Calculated properties

## GeCl4 + SiF4 → GeCl3F + SiClF3 (gas-phase ligand exchange)
r2SCAN-D4//ωB97X-D3(BJ) results
remark: not checked against measurements
ΔH‡(298 K) relative to separated reactants on the singlet surface: 158.0 kJ mol⁻¹

## gas-phase protolytic ligand exchange between RhCl3 and HN(CH3)2 forming Rh(N(CH3)2)Cl2 and HCl
PW6B95-D3(BJ)//ωB97X-D3(BJ) results
remark: the same calculation in ωB97M-V missed its lab check on activation energies; a ground state's spin is unsure
ΔH‡ (298 K, triplet path, vs. separated reactants): -17.4 kJ mol⁻¹

## vapor-phase abstraction reaction of CoH(PF3)4 with chlorine atoms producing Co(PF3)4 and HCl
PBE0-D3(BJ)//ωB97X-D3(BJ) (ωB97X-V for some structures) results
remark: the same calculation in ωB97M-V missed its lab check on activation energies
activation enthalpy at 298 K relative to the separated reactants on the doublet surface: -96.6 kJ mol⁻¹

## gas-phase silyl group transfer between IrCl3 and SiHCl3 producing Ir(SiCl3)Cl2 and HCl
PBE0-D3(BJ)//ωB97X-D3(BJ) results
remark: not checked against measurements; strong spin-orbit coupling is left out
ΔH‡ (298 K, triplet path, vs. separated reactants): -59.7 kJ mol⁻¹

## vapor-phase conversion of PtCl2(CO)2 into PtHBrCl2(CO)2 via HBr oxidative addition
CCSD(T)//ωB97X-D3(BJ) results
remark: the same calculation in ωB97M-V missed its lab check on activation energies; its basis overbinds saddles with such heavy atoms, so the barrier is probably too low
ΔH‡(298 K) relative to separated reactants on the singlet surface: 162.5 kJ mol⁻¹

## gas-phase abstraction Si(CH3)3(N(CH3)2) + Cl → Si(CH2)(CH3)2(N(CH3)2) + HCl
PBE0-D3(BJ)//ωB97X-D3(BJ) results
remark: the same calculation in ωB97M-V missed its lab check on activation energies; the saddle lies below the separated products
activation enthalpy at 298 K relative to the separated reactants on the doublet surface: -45.2 kJ mol⁻¹

## oxidative addition of N2H4 at the Ir centre of Ir(Me-amd)(CO)2 in the gas phase to yield Ir(Me-amd)(NH2)2(CO)2, Me-amd: N,N'-dimethylacetamidinate
ωB97M-V//ωB97X-D3(BJ) results
remark: this method missed its lab check on activation energies; spin-contaminated
ΔH‡(298 K) relative to separated reactants on the singlet surface: 201.4 kJ mol⁻¹

## the gas-phase protolysis RhClI2 + HI → RhI3 + HCl
CCSD(T)//ωB97X-D3(BJ) results
remark: the same calculation in ωB97M-V missed its lab check on activation energies; a ground state's spin is unsure; its basis overbinds saddles with such heavy atoms, so the barrier is probably too low
ΔH‡(298 K) relative to separated reactants on the singlet surface: -45.4 kJ mol⁻¹

## gas-phase ligand exchange Ta((CH3)3CN)(N(CH3)2)3 + SiH2Cl2 → TaH((CH3)3CN)(N(CH3)2)2 + SiHCl2N(CH3)2
ωB97M-V//ωB97X-D3(BJ) results
remark: not checked against measurements
ΔH‡(298 K) relative to separated reactants on the singlet surface: 19.7 kJ mol⁻¹

## vapor-phase ligand-exchange reaction of Ti(CH3CH(CH3)O)4 with SiH2Cl2 to Ti(CH3CH(CH3)O)3Cl + SiH2ClOCH(CH3)2
PW6B95-D3(BJ)//ωB97X-D3(BJ) results
remark: not checked against measurements
ΔH‡(298 K) relative to separated reactants on the singlet surface: -5.0 kJ mol⁻¹

## gas-phase proton-transfer reaction Rh(NH2)F5 + NH3 → Rh(NH2)2F4 + HF
PBE0-D3(BJ)//ωB97X-D3(BJ) results
remark: the same calculation in ωB97M-V missed its lab check on activation energies; spin-contaminated
298 K activation enthalpy along the spin-quartet route from the free reactants: -11.2 kJ mol⁻¹

## gas-phase silyl group transfer between VCl4 and SiHCl3 producing V(SiCl3)Cl3 and HCl
PBE0-D3(BJ)//ωB97X-D3(BJ) results
remark: not checked against measurements; spin-contaminated
activation enthalpy at 298 K relative to the separated reactants on the doublet surface: 157.1 kJ mol⁻¹